Calculated properties

Within DSH, hexagonal GdCsS2 (P6_3/mmc) is found to have a maximum local spin moment of 6.951 Bohr magnetons.